According to r²SCAN+U+rVV10, orthorhombic Ag3CrCl8 (C222) has a field gradient Vzz (Cr) of 0.47 ×10²¹ V/m², a field gradient's asymmetry (Cr) of 0.19, a quadrupole coupling size (Cr) of 1.70 MHz and a highest NQR line (Cr) of 0.855 MHz.

According to r²SCAN, orthorhombic Rb2LiCuH4 (Fddd) has a field gradient Vzz (Rb) of -4.83 ×10²¹ V/m², a field gradient's asymmetry (Rb) of 0.90, a quadrupole coupling size (Rb) of 15.6 MHz, a highest NQR line (Rb) of 8.79 MHz, a field gradient Vzz (Li) of -0.26 ×10²¹ V/m² and a field gradient's asymmetry (Li) of 0.07.